compound & space group & system & theory & remark & result \\
\hline
monoclinic K$_{2}$YBiS$_{4}$ & P2/m & neutral Y$_{\mathrm{i}}$, cell size N$_{atoms}$ = 32 & DD-r2SCANH & doubtful: a hybrid seldom loses a moment, so this one has probably kept a false state from its start & calculated largest gap near E$_{F}$ 1.376 eV; calculated energy separation between the highest filled and lowest empty states 0.000 eV; net magnetic moment of the simulation cell (spin only) 0.000 μB; max. atomic spin moment m$_{s}$ 0.000 μB \\
orthorhombic SnHgMg$_{2}$S$_{3}$Te & Imm2 & - & HSE06 & - & calculated band-gap energy 0.00 eV \\
WMn2Si & Fm-3m & (110) surface, 6.1 Å film & PBEsol & - & E$_{surf}$ 2.98 J/m^2 \\
orthorhombic Ca$_{3}$TaN$_{3}$ & Cmcm & - & BLYP & doubtful: it includes the strain energy of another functional's geometry & ΔH$_{f}$ -1.43 eV/atom \\
tetragonal NiAu$_{2}$ & I4/mmm & Pd$_{\mathrm{Au}}$, 1 in every 18 substituted & N12 & doubtful: it includes the strain energy of another functional's geometry & substitution energy -0.02 eV \\
trigonal Rh$_{2}$Ga$_{2}$Ge & P$\bar{3}$m1 & neutral Rh$_{\mathrm{Ge}}$, cell size N$_{atoms}$ = 30 & HISS & - & DOS near E$_{F}$ (about ±0.4 eV) 0.348 states/eV per atom \\
rhombohedral LaLuGa$_{2}$O$_{6}$ & R32 & - & MACE-MPA-0 (machine-learned potential) & doubtful: the cell and its end members may not have kept one structure & excess enthalpy over a mechanical mixture of R$\bar{3}$c LaGaO$_{3}$ and R$\bar{3}$c LuGaO$_{3}$ 17.47 meV atom⁻¹ \\
eulytine (Bi$_{4}$Si$_{3}$O$_{12}$) & - & Re$_{\mathrm{Bi}}$, 1 in every 8 substituted & LDA & - & net magnetic moment of the simulation cell (spin only) 2 μB; max. atomic spin moment m$_{s}$ 1.648 μB \\
tetragonal SrAg$_{2}$GaSi & I4mm & (100) facet, 6.7 Å thick film & rev-vdW-DF2 & doubtful: it includes the strain energy of another functional's geometry & E$_{surf}$ 1.05 J/m^2 \\
sodalite-type Ca$_{4}$Al$_{6}$O$_{13}$ & - & Cu$_{\mathrm{Ca}}$, 1 in every 8 substituted & PBEsol & - & substitution energy 6.67 eV \\
monoclinic CaLa$_{2}$ZrO$_{6}$ & P2$_{1}$/c & (010) facet, 12.0 Å thick film & SG4 & - & ionisation energy 5.16 eV \\
monoclinic Pt$_{2}$IrRuLa$_{8}$ & P2/m, #10 & neutral interstitial Ru, periodic cell with 24 atoms & vdW-DF-cx & - & DOS near E$_{F}$ (about ±0.4 eV) 0.880 states/eV per atom \\
monoclinic Y$_{5}$SiSe$_{5}$ & C2/m & - & HSE06 & - & DOS near E$_{F}$ (about ±0.4 eV) 0.188 states/eV per atom \\
Mg3H4Si2O9 & P31m & sheet, 1 layer & r2SCAN+rVV10 & - & cleaving energy 0.58 J/m^2 \\
orthorhombic Pt$_{5}$NiGe$_{4}$ & Amm2 & - & HISS & - & DOS near E$_{F}$ (about ±0.2 eV) 0.299 states/eV per atom \\
monoclinic ordered GeS$_{0.5}$Te$_{0.5}$ & P2$_{1}$/m & (010) facet, 6.0 Å thick film & r²SCAN & - & E$_{surf}$ 0.29 J/m^2 \\
TiSn2S6 & P-31m & sheet, 1 layer & HSE06+D3 & - & E$_{vac}$ − E$_{CBM}$ 5.94 eV \\
Ca4N2BrI & R-3m & - & PBEsol & - & m$_{e}$* 0.54 m₀ \\
Al2Ge2O7 & C2/c & (001) surface, 9.1 Å film & MACE-MPA-0 (machine-learned potential) & - & E$_{surf}$ 1.07 J/m^2 \\
monoclinic Y$_{3}$ScGa$_{2}$Se$_{6}$ & Cm & - & r²SCAN & - & DOS near E$_{F}$ (about ±0.4 eV) 0.467 states/eV per atom; polycrystalline shear modulus in the Voigt-Reuss-Hill approximation 29.82 GPa; aggregate Young's modulus Y (VRH) 75.44 GPa; excess enthalpy over a mechanical mixture of R3m YScSe$_{2}$ and R3m YGaSe$_{2}$ 29.80 meV atom⁻¹; Poisson's ratio ν$_{H}$ in the Hill approximation 0.265; polycrystalline longitudinal elastic wave velocity v$_{l}$ 4.206 km s⁻¹ \\
YCuAl2 & C2/m & neutral Y vacancy (20-fold site), 36-atom cell & r²SCAN & - & average outward displacement of the defect's nearest neighbors -0.041 Å; largest atomic shift in the host crystal 0.199 Å \\
InGaAl8As4Sb6 & Pm & - & HSE06 & - & median photon energy hν for optical transitions 4.431 eV \\
trigonal MoP & P3m1 & Cu$_{\mathrm{Mo}}$, 1 in every 18 substituted & AM05 & - & DOS near E$_{F}$ (about ±0.4 eV) 0.392 states/eV per atom \\
Hf2Mo3Si & P63/mmc & Zr substituting for Hf, 8.33% Zr & BEEF-vdW & - & DOS near E$_{F}$ (about ±0.4 eV) 0.721 states/eV per atom \\